Simulation summary

r2SCAN+rVV10 gives NiCuAuSe (space group Immm) a crystal density of 10.87 g/cm^3, an energy above the convex hull of competing phases of 23 meV atom⁻¹, a cohesive energy of 4.07 eV/atom and a N(E_F) of 0.19 per eV per atom.
r2SCAN+rVV10 gives Ge3MoSe6 (space group P2/c) a crystal density of 5.80 g/cm^3, an energy above the convex hull of competing phases of 141 meV atom⁻¹, a cohesive energy of 3.71 eV/atom and a N(E_F) of 0.19 per eV per atom.
r2SCAN meta-GGA predicts that Ti4RuGe (space group P3m1) has a crystal density of 6.55 g/cm^3, an energy above the convex hull of competing phases of 194 meV atom⁻¹, a cohesive energy of 5.25 eV/atom and a N(E_F) of 0.76 per eV per atom.
r2SCAN meta-GGA predicts that SrTcO3 (space group I4/mcm) has a crystal density of 6.27 g/cm^3, an energy above the convex hull of competing phases of -60 meV atom⁻¹ and a cohesive energy of 5.74 eV/atom.
r2SCAN meta-GGA predicts that Ge3Si (space group R-3m) has a crystal density of 4.63 g/cm^3, an energy above the convex hull of competing phases of 7 meV atom⁻¹ and a cohesive energy of 4.07 eV/atom.
r2SCAN+rVV10 predicts that MoCuGeP3 (space group P3m1) has a crystal density of 5.29 g/cm^3, an energy above the convex hull of competing phases of 78 meV atom⁻¹, a cohesive energy of 4.40 eV/atom and a N(E_F) of 0.17 per eV per atom.
r2SCAN meta-GGA gives AgTiNbO5 (space group P-1) a crystal density of 5.39 g/cm^3, an energy above the convex hull of competing phases of 5 meV atom⁻¹ and a cohesive energy of 6.08 eV/atom.
In experiments on Al2S3 (P61), the cohesive energy is 4.59 eV per atom (heats of formation). In experiments on Al2S3 (β, disordered-vacancy wurtzite type, P63mc), the density is 2.495 g/cm³. r2SCAN meta-GGA gives Al2S3 (space group I-42d) a crystal density of 1.05 g/cm^3 and a cohesive energy of 4.37 eV/atom.
r2SCAN meta-GGA predicts that CaPdZn (space group Pnma) has a crystal density of 5.88 g/cm^3, a cohesive energy of 3.20 eV/atom and a N(E_F) of 0.346 per eV per atom.
r2SCAN meta-GGA gives BaLa5Ga3 (space group Pnma) (no spin) a crystal density of 5.95 g/cm^3, a cohesive energy of 3.80 eV/atom and a N(E_F) of 1.095 per eV per atom.
r2SCAN+rVV10 gives AuP (space group Imma) a crystal density of 9.08 g/cm^3 and a cohesive energy of 3.78 eV/atom.
r2SCAN+rVV10 gives YSn2TaN4 (space group Pbca) a crystal density of 7.38 g/cm^3, an energy above the convex hull of competing phases of 73 meV atom⁻¹ and a cohesive energy of 5.76 eV/atom.